Relaxed structures from a DFT study of La on Hf's site in HfO2 (Pca21)

They can include metastable forms and reference structures, such as a clean host or a free molecule. Learned potentials proposed many of the starting structures, and made any amorphous part.

A periodic cell (Hf47LaO96, net moment 1 μB), relaxed in HSE06:
144
Lattice="-5.2461 -10.0602 5.0588 -5.2461 5.0301 -10.1176 5.2461 -5.0301 -10.1176" pbc="T T T"
Hf -0.167 -1.177 -17.699
O -1.4 -4.829 -16.451
O -1.522 0.066 -16.512
O -0.685 -2.163 -15.88
Hf -2.446 -6.201 -15.194
Hf 0.176 -3.848 -15.178
Hf -2.484 -1.202 -15.158
O -3.839 -5.215 -13.929
O -1.218 -4.85 -13.931
O -3.88 -0.202 -13.913
O -1.327 0.074 -13.824
O -1.879 -7.214 -13.42
O -4.552 -2.864 -13.364
O -1.91 -2.236 -13.367
O -4.53 -7.902 -13.285
O 0.695 -2.894 -13.34
Hf -2.737 -8.927 -12.704
Hf -5.435 -6.156 -12.693
Hf -0.165 -6.178 -12.708
Hf -2.797 1.156 -12.652
Hf -2.806 -3.864 -12.643
Hf 2.454 -3.863 -12.65
Hf -0.165 -1.195 -12.619
O -3.889 -10.34 -11.46
O -1.338 -9.86 -11.388
O 1.195 -5.254 -11.378
O -4.021 -5.212 -11.376
O -1.381 -4.834 -11.392
O 3.832 -4.841 -11.383
O -4.02 -0.187 -11.383
O -1.402 0.202 -11.351
O -2.975 -7.817 -10.899
O -5.994 -6.95 -10.926
O -0.769 -7.235 -10.833
O -3.321 -2.868 -10.821
O 1.921 -2.876 -10.837
O -0.706 -2.164 -10.812
O -5.92 -2.116 -10.801
O -3.333 2.175 -10.847
Hf -2.452 -11.227 -10.114
Hf 0.199 -8.974 -10.096
La -5.139 -8.808 -10.1
Hf 2.796 -6.208 -10.113
Hf -2.451 -6.057 -10.058
Hf -5.097 -3.839 -10.119
Hf 0.189 -3.846 -10.121
Hf -2.456 -1.165 -10.106
Hf -5.076 1.175 -10.116
O 1.401 -5.226 -8.854
O -6.491 -4.821 -8.854
O 4.03 -4.843 -8.863
O -3.841 -0.181 -8.855
O -6.464 0.193 -8.86
O -3.774 -10.313 -8.759
O -1.203 -9.887 -8.844
O -3.866 -5.194 -8.831
O -1.211 -4.809 -8.848
O -1.223 0.199 -8.84
O -7.102 -7.252 -8.381
O -1.9 -12.261 -8.29
O 0.703 -7.894 -8.315
O -1.909 -7.171 -8.291
O 3.339 -7.222 -8.334
O -4.551 -2.854 -8.293
O 0.694 -2.859 -8.311
O -7.174 -2.155 -8.294
O -1.93 -2.15 -8.284
O -4.539 2.167 -8.302
O -4.463 -7.839 -8.046
Hf -0.177 -11.252 -7.57
Hf 2.456 -8.889 -7.597
Hf -0.176 -6.21 -7.572
Hf 2.431 -3.859 -7.594
Hf -8.052 -3.847 -7.582
Hf -2.805 -3.826 -7.554
Hf -5.417 -1.161 -7.594
Hf -0.17 -1.161 -7.588
Hf -2.791 1.177 -7.575
Hf -2.772 -8.878 -7.535
Hf -5.443 -6.177 -7.545
O -4.03 -10.259 -6.286
O 1.223 -10.256 -6.335
O -1.388 -9.882 -6.315
O -9.291 -5.212 -6.33
O -4.037 -5.21 -6.302
O 1.172 -5.204 -6.316
O -6.673 -4.836 -6.315
O -1.422 -4.836 -6.323
O -4.024 -0.194 -6.327
O -1.395 0.196 -6.321
O -0.701 -12.221 -5.752
O 1.912 -7.904 -5.795
O -0.701 -7.195 -5.766
O -8.58 -2.863 -5.759
O -3.329 -2.857 -5.758
O 1.942 -2.858 -5.775
O -5.946 -2.163 -5.793
O -0.702 -2.161 -5.778
O -3.275 -7.935 -5.651
O -5.957 -7.177 -5.741
O -3.305 2.132 -5.733
Hf -2.468 -11.229 -5.053
Hf -5.079 -8.885 -5.054
Hf 0.17 -8.89 -5.069
Hf -7.714 -6.214 -5.054
Hf 0.168 -3.847 -5.057
Hf -2.442 -1.163 -5.06
Hf 0.162 -13.919 -5.044
Hf -2.455 -6.193 -5.041
Hf -5.082 -3.844 -5.05
O -3.856 -10.26 -3.779
O -1.246 -9.843 -3.819
O -9.097 -5.21 -3.833
O -3.848 -5.213 -3.786
O -6.463 -4.849 -3.801
O -1.227 -4.823 -3.797
O -3.847 -0.207 -3.797
O -1.221 0.184 -3.797
O -1.919 -12.231 -3.27
O -4.569 -7.899 -3.223
O -7.179 -7.185 -3.23
O -1.927 -7.157 -3.206
O -4.544 -2.86 -3.247
O 0.717 -2.856 -3.248
O -1.921 -2.166 -3.248
Hf -2.81 -8.86 -2.546
Hf -5.413 -6.208 -2.523
Hf -0.172 -6.189 -2.529
Hf -2.794 -3.853 -2.531
Hf -0.171 -1.172 -2.529
O -4.026 -10.24 -1.263
O -1.407 -9.725 -1.289
O -3.995 -5.245 -1.265
O -1.399 -4.814 -1.268
O -3.333 -7.886 -0.703
O -5.946 -7.19 -0.708
O -3.386 -2.849 -0.724
O -0.718 -2.173 -0.725
Hf -2.463 -11.172 -0.028
Hf -5.077 -8.877 0.007
Hf -2.434 -6.21 -0.005
O -3.85 -10.244 1.274
O -3.837 -5.227 1.257
O -4.542 -7.894 1.82

A periodic cell (Hf47LaO96, charge -1), relaxed in HSE06:
144
Lattice="-5.2461 -10.0602 5.0588 -5.2461 5.0301 -10.1176 5.2461 -5.0301 -10.1176" pbc="T T T"
Hf -0.174 -1.177 -17.694
O -1.539 0.055 -16.509
O -1.401 -4.839 -16.447
O -0.693 -2.176 -15.874
Hf -2.438 -6.204 -15.181
Hf 0.172 -3.86 -15.162
Hf -2.49 -1.214 -15.149
O -3.837 -5.209 -13.939
O -1.21 -4.863 -13.917
O -3.885 -0.201 -13.911
O -1.349 0.056 -13.797
O -1.887 -7.21 -13.399
O -4.552 -2.859 -13.374
O -1.907 -2.249 -13.365
O -4.554 -7.88 -13.35
O 0.696 -2.892 -13.336
Hf -2.786 -8.887 -12.651
Hf -5.436 -6.155 -12.695
Hf -0.159 -6.205 -12.645
Hf -2.804 -3.876 -12.641
Hf 2.458 -3.859 -12.649
Hf -0.169 -1.201 -12.608
Hf -2.798 1.157 -12.644
O -3.918 -10.36 -11.448
O -1.366 -9.833 -11.378
O -4.04 -5.19 -11.401
O 1.234 -5.22 -11.385
O -1.393 -4.827 -11.389
O 3.847 -4.837 -11.387
O -4.02 -0.18 -11.379
O -1.402 0.205 -11.336
O -6.035 -6.957 -10.955
O -3.199 -7.807 -10.931
O -0.639 -7.151 -10.81
O -3.328 -2.852 -10.829
O 1.915 -2.864 -10.836
O -0.708 -2.167 -10.804
O -5.925 -2.119 -10.798
O -3.323 2.18 -10.835
Hf -2.46 -11.215 -10.114
Hf 0.175 -8.876 -10.114
La -5.175 -8.801 -10.082
Hf -2.428 -6.181 -10.119
Hf 2.804 -6.204 -10.117
Hf 0.178 -3.864 -10.12
Hf -5.088 -3.85 -10.127
Hf -2.456 -1.166 -10.098
Hf -5.072 1.183 -10.111
O -1.203 -9.872 -8.853
O -3.855 -5.228 -8.86
O 1.402 -5.227 -8.856
O -6.491 -4.824 -8.857
O 4.027 -4.836 -8.861
O -6.457 0.192 -8.858
O -3.784 -10.316 -8.751
O -1.217 -4.82 -8.846
O -3.84 -0.182 -8.848
O -1.222 0.201 -8.831
O -7.097 -7.259 -8.392
O -1.897 -12.25 -8.297
O 0.71 -7.892 -8.293
O -1.907 -7.202 -8.314
O 3.34 -7.224 -8.336
O -4.548 -2.868 -8.296
O 0.686 -2.863 -8.308
O -7.172 -2.153 -8.298
O -1.933 -2.156 -8.283
O -4.541 2.166 -8.295
O -4.477 -7.856 -8.01
Hf -0.174 -11.233 -7.589
Hf 2.457 -8.895 -7.6
Hf -0.181 -6.203 -7.587
Hf -2.802 -3.859 -7.586
Hf 2.428 -3.858 -7.596
Hf -8.048 -3.843 -7.584
Hf -5.414 -1.17 -7.593
Hf -0.175 -1.166 -7.585
Hf -2.793 1.183 -7.565
Hf -2.778 -8.891 -7.535
Hf -5.437 -6.175 -7.55
O -4.034 -10.259 -6.278
O 1.222 -10.257 -6.337
O -1.388 -9.88 -6.319
O -9.277 -5.211 -6.332
O -4.03 -5.216 -6.311
O 1.162 -5.207 -6.319
O -6.664 -4.831 -6.318
O -1.426 -4.839 -6.323
O -4.03 -0.198 -6.323
O -1.402 0.193 -6.316
O -0.706 -12.219 -5.77
O 1.912 -7.91 -5.792
O -0.706 -7.196 -5.775
O -8.575 -2.859 -5.772
O -3.324 -2.864 -5.767
O 1.931 -2.858 -5.778
O -5.944 -2.171 -5.792
O -0.7 -2.16 -5.773
O -5.957 -7.167 -5.732
O -3.306 2.129 -5.725
O -3.271 -7.939 -5.639
Hf 0.164 -13.911 -5.053
Hf -2.468 -11.231 -5.056
Hf 0.171 -8.89 -5.074
Hf 0.166 -3.85 -5.057
Hf -2.45 -1.171 -5.057
Hf -5.082 -8.875 -5.049
Hf -7.713 -6.195 -5.039
Hf -2.452 -6.195 -5.04
Hf -5.076 -3.848 -5.047
O -3.859 -10.255 -3.774
O -1.244 -9.841 -3.818
O -9.105 -5.2 -3.822
O -3.846 -5.216 -3.79
O -6.464 -4.839 -3.795
O -1.225 -4.826 -3.794
O -3.834 -0.204 -3.792
O -1.216 0.188 -3.797
O -1.935 -12.229 -3.279
O -4.576 -7.885 -3.218
O -7.185 -7.18 -3.222
O -1.926 -7.156 -3.205
O -4.532 -2.863 -3.245
O 0.723 -2.853 -3.247
O -1.911 -2.167 -3.246
Hf -2.817 -8.853 -2.546
Hf -5.423 -6.185 -2.516
Hf -0.169 -6.195 -2.521
Hf -2.787 -3.855 -2.526
Hf -0.164 -1.166 -2.53
O -4.035 -10.232 -1.261
O -1.422 -9.716 -1.285
O -4.015 -5.213 -1.268
O -1.393 -4.819 -1.267
O -3.344 -7.87 -0.708
O -5.957 -7.182 -0.712
O -3.308 -2.865 -0.717
O -0.69 -2.159 -0.72
Hf -2.471 -11.167 -0.033
Hf -5.086 -8.866 0.007
Hf -2.446 -6.194 -0.003
O -3.852 -10.237 1.275
O -3.833 -5.214 1.255
O -4.539 -7.886 1.813
